First-principles data

compound	space group	case	theory	volume [Å³ per atom]
GaAl2N3	I-4m2	+1.6% uniaxial strain along [100]	PET-OMat-S (machine-learned potential)	11.1